Compound; Symmetry; System; Method; Density of states within about 0.4 eV of the Fermi energy [states/eV per atom]
Au3 Ga4 Sb1 Sr2; C222; In substituting for Ga (site 1 of 3), 1 in 12; DFT-PBEsol; 0.382
N3 Ti4; Cmmm; -; rev-vdW-DF2; 0.502
Lu5 Rh3; P6₃/mcm; neutral vacant Lu site (3-fold site), 32-atom cell; DFT-r2SCAN; 0.594
Cu4 In3 Sb2 Sn3; Cm; -; DFT-PBEsol; 0.371
Mo1 Si3 Ti4; Cmmm; neutral H at an interstitial site, 32-atom cell; DFT-r2SCAN; 0.696
HfRh4Zn2Al; P4/mmm; Cd substituting for Al, 1 in 4; DFT-r2SCAN; 0.258
Bi1 In2 Pd8; P4/mmm; -; AM05; 0.449
Bi2 Fe1 Hf3 Zr3; P31m; -; r2SCAN+SOC; 0.847
C2 Ge1 Sn1 Ti4; P6̄m2; Mg substituting for Sn, 1 in 4; BEEF-vdW; 0.440
Ta2Ir2Au; P4/mbm; Ti substituting for Ta, 8.33% Ti; DFT-HSE06; 0.411
Nb7Pt; R-3m; neutral Nb vacancy (site 2 of 3), 32-atom cell; DFT-HSE06; 0.678
K1 S2 Ti1; R3m; neutral vacant S site (site 2 of 2), 28-atom cell; DFT (LDA); 0.646